trigonal K$_2$Fe$_2$O(BO$_3$)$_2$ (space group P321, no. 150)
functional: r²SCAN+U
O 2p PDOS per atom integrated over occupied states: 5.1
VBM-referenced center of mass of the occupied O 2p partial DOS: -2.65 eV

trigonal Sr$_3$ZnRu$_2$O$_9$ (space group P$\bar{3}$m1, no. 164)
functional: r2SCAN
Zn 3d PDOS per atom integrated over occupied states: 9.9
VBM-referenced center of mass of the occupied Zn 3d partial DOS: -4.95 eV
Ru 4d PDOS per atom integrated over occupied states: 5.6
VBM-referenced center of mass of the occupied Ru 4d partial DOS: -4.38 eV
O 2p PDOS per atom integrated over occupied states: 5.1
VBM-referenced center of mass of the occupied O 2p partial DOS: -2.97 eV

orthorhombic Ni$_2$GaO$_2$(BO$_3$) (space group Pbam, no. 55)
functional: r²SCAN+U
Ni 3d PDOS per atom integrated over occupied states: 8.2
VBM-referenced center of mass of the occupied Ni 3d partial DOS: -2.72 eV
Ga 4s PDOS per atom integrated over occupied states: 0.5
VBM-referenced center of mass of the occupied Ga 4s partial DOS: -6.43 eV
Ga 4p PDOS per atom integrated over occupied states: 0.7
VBM-referenced center of mass of the occupied Ga 4p partial DOS: -4.77 eV

monoclinic BiGaV$_2$S$_6$ (space group P2$_1$/m, no. 11)
functional: r²SCAN+rVV10
V 3d PDOS per atom integrated over occupied states: 3.6
VBM-referenced center of mass of the occupied V 3d partial DOS: -1.99 eV
S 3p PDOS per atom integrated over occupied states: 4.6
VBM-referenced center of mass of the occupied S 3p partial DOS: -3.28 eV

triclinic C$_{14}$H$_{14}$OSe (space group P$\bar{1}$, no. 2)
functional: r²SCAN+rVV10
Se 4p PDOS per atom integrated over occupied states: 3.9
VBM-referenced center of mass of the occupied Se 4p partial DOS: -2.54 eV

orthorhombic K$_2$CrOF$_5$ (space group Cmcm, no. 63)
functional: r²SCAN+U
K 3p PDOS per atom integrated over occupied states: 6.0
VBM-referenced center of mass of the occupied K 3p partial DOS: -10.41 eV
Cr 3d PDOS per atom integrated over occupied states: 3.7
VBM-referenced center of mass of the occupied Cr 3d partial DOS: -3.73 eV
O 2p PDOS per atom integrated over occupied states: 4.4
VBM-referenced center of mass of the occupied O 2p partial DOS: -2.85 eV

tetragonal YPd$_3$Si (space group P4mm, no. 99)
functional: r2SCAN
Y 4d PDOS per atom integrated over occupied states: 1.8
E$_F$-referenced center of mass of the occupied Y 4d partial DOS: -2.86 eV
Pd 4d PDOS per atom integrated over occupied states: 9.3
E$_F$-referenced center of mass of the occupied Pd 4d partial DOS: -3.61 eV
Si 3p PDOS per atom integrated over occupied states: 2.8
E$_F$-referenced center of mass of the occupied Si 3p partial DOS: -3.99 eV

tetragonal Ti$_5$FeNi$_4$ (space group P4/mmm, no. 123)
functional: r2SCAN
Ti 3d PDOS per atom integrated over occupied states: 2.9
E$_F$-referenced center of mass of the occupied Ti 3d partial DOS: -2.24 eV
Fe 3d PDOS per atom integrated over occupied states: 6.9
E$_F$-referenced center of mass of the occupied Fe 3d partial DOS: -2.07 eV
Ni 3d PDOS per atom integrated over occupied states: 8.8
E$_F$-referenced center of mass of the occupied Ni 3d partial DOS: -2.46 eV